DFT results

Li3MgNbO5 (P-1), (12-1) surface | r²SCAN | specific surface energy: 1.05 J/m2